Calculated properties

Conduction-band electrons in BaVO₃Cl [Pnma, #62] was studied in HSE06 + SOC, where its S at carrier concentration 1e+18 cm⁻³ and T = 600 K equals -716 μV/K, its S at carrier concentration 1e+19 cm⁻³ and T = 600 K equals -517 μV/K, its S at carrier concentration 1e+20 cm⁻³ and T = 600 K equals -320 μV/K and its S at carrier concentration 1e+21 cm⁻³ and T = 600 K equals -129 μV/K.
Within r²SCAN + SOC, p-type carriers in YSi₃N₅ [P2₁2₁2₁, #19] (remark: The holes are so heavy that they may hop rather than move in bands, which the calculation assumes) is found to have a S at carrier concentration 1e+18 cm⁻³ and T = 600 K of 782 μV/K, a S at carrier concentration 1e+19 cm⁻³ and T = 600 K of 584 μV/K, a S at carrier concentration 1e+20 cm⁻³ and T = 600 K of 386 μV/K and a S at carrier concentration 1e+21 cm⁻³ and T = 600 K of 187 μV/K.
Within r²SCAN + SOC, conduction-band electrons in AuSn₂As₃ [Cc, #9] (remark: The undoped crystal's own electrons and holes change the coefficient by 10 μV/K or more up to 10²⁰ per cm³ at 300 K, up to 10²⁰ at 600 K and up to 10²⁰ at 900 K, and the second set's often at heavier doping and lower temperature too. Those values hang on the overlap, and on giving electrons and holes the same relaxation time. r2SCAN can close a real gap. HSE06 gives these bands no gap) is found to have a S at carrier concentration 1e+18 cm⁻³ and T = 600 K of -24 μV/K, a S at carrier concentration 1e+19 cm⁻³ and T = 600 K of -25 μV/K, a S at carrier concentration 1e+20 cm⁻³ and T = 600 K of -37 μV/K and a S at carrier concentration 1e+21 cm⁻³ and T = 600 K of -52 μV/K.
Within r²SCAN + SOC, electrons in hexagonal Li3P [P63/mmc] is found to have a S at carrier concentration 1e+18 cm⁻³ and T = 600 K of -496 μV/K, a S at carrier concentration 1e+19 cm⁻³ and T = 600 K of -300 μV/K and a S at carrier concentration 1e+20 cm⁻³ and T = 600 K of -126 μV/K.
Conduction-band electrons in ZnBeGe₂N₄ [I4̄, #82] was studied in HSE06 + SOC, where its S at carrier concentration 1e+18 cm⁻³ and T = 600 K equals -418 μV/K, its S at carrier concentration 1e+19 cm⁻³ and T = 600 K equals -227 μV/K and its S at carrier concentration 1e+20 cm⁻³ and T = 600 K equals -78 μV/K.
Within HSE06 + SOC, electrons in Ba2Sc2O5 [P4/mmm] is found to have a S at carrier concentration 1e+18 cm⁻³ and T = 600 K of -545 μV/K, a S at carrier concentration 1e+19 cm⁻³ and T = 600 K of -348 μV/K, a S at carrier concentration 1e+20 cm⁻³ and T = 600 K of -165 μV/K and a S at carrier concentration 1e+21 cm⁻³ and T = 600 K of -46 μV/K.
Conduction-band electrons in CsAuTe [Pmma, #51] was studied in r²SCAN + SOC, where its S at carrier concentration 1e+18 cm⁻³ and T = 600 K equals -476 μV/K, its S at carrier concentration 1e+19 cm⁻³ and T = 600 K equals -281 μV/K and its S at carrier concentration 1e+20 cm⁻³ and T = 600 K equals -109 μV/K.
Within r²SCAN + SOC, holes in CaSnO3 [Pnma] is found to have a S at carrier concentration 1e+18 cm⁻³ and T = 600 K of 823 μV/K, a S at carrier concentration 1e+19 cm⁻³ and T = 600 K of 625 μV/K, a S at carrier concentration 1e+20 cm⁻³ and T = 600 K of 427 μV/K and a S at carrier concentration 1e+21 cm⁻³ and T = 600 K of 235 μV/K.